| compound | space group | theory | result |
|---|---|---|---|
| YAgSSe | No. 166 | HISS | theoretical minimum direct energy gap 2.906 eV; directionally averaged hole effective mass (harmonic mean) 1.056 m_0 |
| AgSbSe3 | C2/m | r2SCAN | electronic density of states near the Fermi level (within about 0.4 eV) 0.413 states/eV per atom |